Calculated properties

formula; case; method; remark; net Cu deposition per ALD cycle at 300 °C [atoms/nm²]
thermally driven ALD of Cu on Cu(111) with copper 2,4-pentanedionate, Cu(C5H7O2)2, followed by N₂H₄; doses: 10 Pa for 2 s then 100 Pa for 10 s, with 5 s purges, acac: acetylacetonate; a mean-field microkinetic model on optB88-vdW//rev-vdW-DF2 (worse than guessing on published processes); "this model missed its lab check; the precursor already loosens a ligand as it lands; the model has no sink for the precursor's carbon, so any that stays limits growth; no growth of Cu, with solid C favoured; that may be false, as this functional puts deposition too far uphill"; 0.091